First-principles data

Formula & Space group & Case & Theory & Remark & Result & experimental value \\
\hline
Tl2Ti2O7 & Fd-3m & - & DFT-r2SCAN & - & density 7.87 g/cm^3; energy relative to the most stable decomposition products 85 meV per atom; cohesive energy 5.13 eV/atom; DOS(E$_F$) 0.03 per eV per atom & - \\
Al$_2$SeSn & I$\bar{4}$2d & - & DFT-r2SCAN & - & volume per atom 26.9 A^3/atom & - \\
Bi$_2$Ca$_2$O$_5$ & P$\bar{1}$ & - & DFT-HSE06 & - & computed band gap E$_g$ 3.75 eV & - \\
Cs$_4$GeTe$_4$ & P$\bar{4}$3n & - & r2SCAN+rVV10 & - & volume per atom 48.3 A^3/atom & - \\
Cu$_{32}$GaGe$_3$Li$_{16}$Si$_{12}$ & Im$\bar{3}$m & - & DFT-PBEsol & - & incompressibility 116 GPa & - \\
CdIn & Cmcm & - & DFT-r2SCAN & - & volume per atom 24.1 A^3/atom & - \\
indium monotelluride (InTe) & P6$_3$/mmc & (11$\bar{2}$2) surface & r2SCAN+rVV10 & - & surface formation energy 0.44 J m-2 & - \\
Na3Li3Lu4O9 & R3m & - & DFT-HSE06 & - & computed minimum direct band gap 3.02 eV; density 6.50 g/cm^3; energy relative to the most stable decomposition products 60 meV per atom & - \\
GeNiS & Pbca & - & DFT-HSE06 & - & computed band gap E$_g$ 0.29 eV & - \\
Os2HfSi & Fm-3m & - & DFT-HSE06 & - & computed band gap E$_g$ 1.12 eV & - \\
ordered Ga$_{0.75}$Al$_{1.25}$O$_3$ & R3 & - & DFT-HSE06 & - & computed band gap E$_g$ 6.36 eV & - \\
Au$_3$HPd & R$\bar{3}$m & - & DFT-r2SCAN & - & signed spin polarisation of the current (majority +, minority −) 0.00 %; lowest plasma frequency ω$_p$ along any direction 7.21 eV; ω$_p$ (maximum over directions) 7.88 eV; bulk resistivity times mean free path, ρ$_{0λ}$ 9.7 10⁻¹⁶ Ω m²; resistivity–mean free path product along the most favorable axis 8.9 10⁻¹⁶ Ω m²; ρλ along the worst axis 11.7 10⁻¹⁶ Ω m² & - \\
BaLa2Sc2Ru2As2O5 & I4/mmm & - & DFT-r2SCAN & - & density 6.94 g/cm^3; energy relative to the most stable decomposition products 36 meV per atom; cohesive energy 6.25 eV/atom; DOS(E$_F$) 0.31 per eV per atom & - \\
As$_3$CuRb$_2$SiZn (010) & Pm & - & r2SCAN+rVV10 & may be polar & surface formation energy 0.66 J m-2 & - \\
Co$_3$O$_6$Y & C2/m & temperature: 300 & Boltzmann equation in PET-MAD, on a structure that the potential relaxed and DFT didn't & - & off-diagonal share of the lattice thermal conductivity at room temperature in an MLIP-based BTE calculation 0.88 %; fractional four-phonon scattering rate Γ$_4$/Γ$_{tot}$ of heat-carrying phonons at room temperature from the Boltzmann transport equation (BTE) using an ML interatomic potential 4.2 %; thermal-conductivity-weighted median phonon mean free path at room temperature from the BTE with a machine-learning interatomic potential 29.4 nm; κ$_L$ along a at room temperature (MLIP, BTE) 38.98 W m-1 K-1; lattice thermal conductivity κ$_b$ at room temperature from BTE calculations with an ML potential 30.64 W m-1 K-1; c-axis lattice thermal conductivity at room temperature from the Boltzmann transport equation with a machine-learned potential 14.57 W m-1 K-1 & - \\
CdI2-type germanium disulfide & - & - & vdW-DF-cx & - & E$_f$ -0.29 eV/atom & GeS2 (phase not stated): formation enthalpy = -125.4 kJ/mol (298 K) \\